Simulation summary

PBE+U gives Al2Co3Eu [No. 191] a V/N of 15.6 Å³ per atom.

DFT-r2SCAN predicts that AlGa6Sb7 [No. 44] (at 6 GPa) (remark: doubtful) has a conduction-band effective mass of 0.14 m_e.

revPBE predicts that PbFCl-type CaClF (+3.6% biaxial strain in the (100) plane, other dimensions held) has a conduction-band effective mass of 0.83 m_e.

DFT-PBE predicts that BrCl3Na4 [No. 139] (+1.5% biaxial strain in the (100) plane) has a lowest zone-center optical phonon frequency (negative if imaginary) of 70.29 cm-1, an ε∞ (isotropic average) of 2.550 and a static refractive index n(0) averaged over directions of 1.597.